Simulation summary

amorphous Mg59Al35Ti6 oxide; a learned potential; density (d) 3.021 g/cc; number of atoms per unit volume 87.60 atoms/nm³; cation coordination number (average) 4.724
amorphous Si-La-Zr-O (cation ratio Si:La:Zr = 52:35:13); r2SCAN with HSE06's shift (remark: a learned potential made the glass); computed Tauc bandgap E$_{g}$ 6.02 eV; refractive index (633 nm) 1.812
amorphous Mg-Si-Al-Ti-O (cation ratio Mg:Si:Al:Ti = 36:30:29:5); r²SCAN (remark: a learned potential made the glass); E$_{form}$ -3.001 eV/atom
amorphous iron-cobalt-boron (72 at.% Fe, 14 at.% Co and 14 at.% B); r²SCAN (remark: a learned potential made the glass); mass per unit volume 7.584 g/cc; average coordination number 12.3; average bond length 2.499 Å; E$_{form}$ 0.0539 eV/atom
amorphous germanium-arsenic-antimony-tellurium (44 at.% Ge, 6 at.% As, 20 at.% Sb and 30 at.% Te); r2SCAN with HSE06's shift (remark: a learned potential made the glass; this method failed a lab check: Tauc gap, between like materials); computed Tauc bandgap E$_{g}$ 0.313 eV
amorphous Si$_{2}$C$_{3}$OH$_{4}$ (mass density 2.384 g cm⁻³); r2SCAN+rVV10 (remark: a learned potential made the glass); elastic modulus 155 GPa; average bond length 1.772 Å; E$_{form}$ -0.409 eV/atom; hydrostatic pressure P 8.8 GPa
amorphous silver-germanium-tellurium-sulfur (21 at.% Ag, 23 at.% Ge, 26 at.% Te and 30 at.% S); r2SCAN+rVV10 (remark: a learned potential made the glass); mass per unit volume 5.233 g/cc; elastic modulus 30.3 GPa; average coordination number 3.64; average bond length 2.603 Å; E$_{form}$ -0.0980 eV/atom
amorphous gallium-germanium-antimony-sulfur (6 at.% Ga, 50 at.% Ge, 13 at.% Sb and 31 at.% S); r2SCAN with HSE06's shift (remark: a learned potential made the glass; this method failed a lab check: Tauc gap, between like materials); computed Tauc bandgap E$_{g}$ 0.636 eV
amorphous La-Ti-Zr-Hf-O (cation ratio La:Ti:Zr:Hf = 27:25:25:23); r²SCAN (remark: a learned potential made the glass); ε$_{s}$ 23.1
amorphous germanium-tellurium-selenium (5 at.% Ge, 61 at.% Te and 34 at.% Se); r2SCAN+rVV10 (remark: a learned potential made the glass); mass per unit volume 5.298 g/cc; elastic modulus 16.8 GPa; average coordination number 2.25; average bond length 2.654 Å; E$_{form}$ 0.0645 eV/atom
amorphous gallium-germanium-selenium (13 at.% Ga, 19 at.% Ge and 68 at.% Se); r2SCAN+D3 (remark: a learned potential made the glass); E$_{form}$ -0.282 eV/atom
amorphous Fe80B10C5Co5; r²SCAN (remark: a learned potential made the glass); mass per unit volume 7.496 g/cc; average coordination number 12.2; average bond length 2.501 Å; E$_{form}$ 0.0988 eV/atom